Simulation summary

## Ba2Pt5Au in P2/m, (001) surface
r2SCAN results
WF: 1.72 eV

## orthorhombic MgIn₂O₄ in Imma
AMSET (on r²SCAN's bands) results
electron mobility in the photodiode: 250.4 cm²/(V s)
photodiode hole mobility μ_h: 4.4 cm²/(V s)

## cubic perovskite SrHfO₃
r²SCANh results
magnetic moment per atom: 0.00 μB/atom

## RhVO4 in Pnc2
r²SCANh results
cell volume per atom: 9.9 Å³ per atom

## orthorhombic Sn₂GeTe₃ in Cmc2₁, temperature: 600, bands: hse06, carriers: holes, doping: 19
strained cells' stresses (r²SCAN+rVV10) results
longitudinal elastic constant c_l (input to AMSET): 44 GPa

## monoclinic Ca₂Zr₃O₈ in C2/m
r²SCAN0 results
remark: without LO-TO splitting
highest-frequency Γ mode without LO–TO splitting: 668 1/cm

## monoclinic WMoO₆ in Pm
r²SCAN+rVV10 results
heat of formation: -2.17 eV/atom

## tetragonal GaAl₃N₄ in I-42m, temperature: 300
Boltzmann equation in PET-MAD, on a structure that the potential relaxed and DFT didn't results
average lattice thermal conductivity at 300 K from the Boltzmann transport equation with a machine-learned potential: 100.19 W/(m K)
κ_ph at 300 K along the most thermally conductive direction, from the BTE using a machine learning potential (MLP): 103.26 W/(m K)
min. principal κ_L (300 K, BTE, MLIP): 94.04 W/(m K)
ratio of largest to smallest principal lattice thermal conductivity at 300 K from the phonon Boltzmann equation with a machine-learnt potential: 1.10
isotropic average of κ_l at 300 K in the absence of isotopic disorder (MLFF-based Boltzmann transport calculation): 104.54 W/(m K)
mean frequency-normalised phonon linewidth at 300 K from MLIP-based Boltzmann transport: 0.25 %